First-principles data

PBEsol run on full-Heusler MnPd2Sn finished: net magnetic moment μ = 1.03 Bohr magnetons per atom; vs measured: saturation moment per atom 1.05 μB
r2SCAN run on A15 W3Si in No. 223, Ge on the Si site, 12.5% Ge substitution finished: unit-cell edge length a = 4.920 Å, ⟨d⟩ from the doped site to its 12 NNs = 2.769 Å, change in cell volume per atom = 0.411 %
PET-OMat-S (machine-learned potential) run on rhombohedral Rb3K2CuP2 in No. 166 finished: elastic stiffness constant C44 = 11.12 GPa, ν_VRH = 0.219, longitudinal wave velocity of the polycrystalline aggregate = 3.305 km/s, polycrystalline shear wave velocity = 1.981 km/s, ΘD (elastic) = 205.8 K
r²SCAN+D3(BJ)-ATM run on TiV2N in P4/nmm finished: formation energy per atom = -1.03 eV per atom
r2SCAN run on PdNi2Si2 in P4/mbm finished: unit-cell edge length a = 6.539 Å, cell parameter along the c axis = 2.782 Å
MS1 run on Hf2MoPd in P4/mmm, (110) surface, 9.3 Å film (remark: doubtful: it includes the strain energy of another functional's geometry) finished: E_surf = 2.16 J/m2
HSE06 run on TiRhZn in P-3m1, Hf substituting for Ti, 1 in 12 finished: density of electronic states g(E) within roughly 0.4 eV on either side of the Fermi level = 0.393 states/eV per atom
r2SCAN run on tetragonal Mg6InAl in No. 123, Sn on the Mg site (next to 4 In and 8 Mg), 1/24 substitution finished: ΔE_sub = 0.08 eV
HSE06 run on SrLaAg2Ge2 in P-3m1, neutral C interstitial, 24-atom cell, from the pure elements (remark: doubtful: it includes the strain energy of another functional's geometry) finished: formation energy E_f = 2.09 eV
HISS+SOC run on Pt3GeBi5, thin (10-10)-oriented layer, ~11 Å thick, indexed on the ordered crystal's axes, outermost Bi replaced by As (remark: doubtful: this k-mesh is coarse for a metal) finished: work function φ = 5.00 eV
SevenNet-l3i5 (machine-learned potential) run on triclinic Mn2TiSe4 in No. 1, Sb on the Se site (next to 3 Mn and 1 Ti), 1/20 substitution finished: ΔE_sub = 1.52 eV
r2SCAN run on cubic MnRuNiGa in No. 216, neutral Ni on the Ga site, 32-atom supercell (remark: doubtful: the average over energy may be far from the value at the Fermi level itself, and can even change the other way) finished: density of electronic states g(E) within roughly 0.4 eV on either side of the Fermi level = 0.594 states/eV per atom, spin polarization near EF = 49.19 %
LDA run on orthorhombic MgCu2O4 in No. 74, N on the O site (next to 2 Cu and 2 Mg), 6.25% N substitution finished: density of electronic states g(E) within roughly 0.4 eV on either side of the Fermi level = 0.767 states/eV per atom, largest on-site spin moment = 0.001 μB
HSE06 run on monoclinic TaSiC2 (010) in No. 8, film thickness 8.1 Å finished: work function φ = 3.90 eV
HSE12s run on Cr in Pm-3n finished: density of electronic states g(E) within roughly 0.4 eV on either side of the Fermi level = 0.403 states/eV per atom
r2SCAN run on rock-salt zinc(II) oxide in No. 225, Ru on the Zn site, 1/27 substitution finished: unit-cell edge length a = 4.272 Å, ⟨d⟩ from the doped site to its 6 NNs = 2.166 Å, change in cell volume per atom = 0.298 %
HSE06 run on tetragonal NbPt9Zn2 in No. 123, neutral Pt vacancy defect (site 3 of 4), 24-atom supercell finished: density of electronic states g(E) within roughly 0.4 eV on either side of the Fermi level = 0.504 states/eV per atom
WC run on rhombohedral La2ZnPtO6 (11-20) in No. 148, film thickness 8.5 Å finished: calculated bandgap = 0.69 eV
r2SCAN run on hexagonal YH2Cl (11-20) in No. 191, film thickness 3.8 Å finished: conduction band minimum below the vacuum level = 3.08 eV
r2SCAN run on Sc5NiAg4 in P4/mmm, (110) surface, 6.9 Å film finished: work function φ = 3.47 eV
r2SCAN run on CrPt5, thin (010)-oriented layer, thickness of about 12 Å, with substitution of the outermost Pt by Ir finished: density of electronic states g(E) within roughly 0.2 eV on either side of the Fermi level = 1.061 states/eV per atom, spin polarization near EF = 22.16 %, largest on-site spin moment = 2.737 μB
r2SCAN run on monoclinic CuIrS2 in No. 11 finished: formation energy per atom = -0.39 eV per atom
PET-OMAD-S (machine-learned potential) run on rhombohedral tin carbide (SnC) in No. 166, Sb on the Sn site, 1/14 substitution finished: ΔE_sub = 0.75 eV
BLYP run on tetragonal CsFeF4 in No. 129, neutral Cs vacancy defect (site 1 of 2), 24-atom supercell (remark: not the ground state) finished: M_tot per cell = 19 μB, largest on-site spin moment = 3.956 μB
r²SCAN+SOC run on orthorhombic TiMo3 (010) in No. 65, film thickness 11.2 Å finished: work function φ = 4.53 eV
HSE06 run on triclinic magnesium pyrosulfate (MgS2O7) in No. 2 finished: unit-cell edge length a = 4.941 Å, length of lattice vector b = 6.937 Å, cell parameter along the c axis = 8.362 Å
LDA run on Ti3Cu2Al4 in C2/m, (001) surface, 13.5 Å film finished: work function φ = 4.37 eV
r²SCAN+rVV10 run on monoclinic LiMgFeO3 in No. 5, Co on the Fe site, 1/8 substitution finished: M_tot per cell = 1 μB, largest on-site spin moment = 3.995 μB
PBEsol run on MoRu2 in P63/mmc, (0001) surface, 6.5 Å film finished: E_surf = 2.57 J/m2
HSE12 run on rhombohedral CuHfNS (11-20) in No. 166, film thickness 3.6 Å finished: conduction band minimum below the vacuum level = 3.84 eV
r2SCAN run on tetragonal PdCuAsO (100) in No. 129, film thickness 5.8 Å finished: mean nearest-neighbour (NN) spacing = 2.152 Å, separation of the film's two opposite outermost atomic planes = 4.468 Å, minimum atomic pair distance r_min = 1.853 Å
HSE06 run on Li4Cl3Br in Pm-3m, neutral Li vacancy (next to 6 Cl), 32-atom cell finished: calculated energy gap between occupied and unoccupied states = 0.000 eV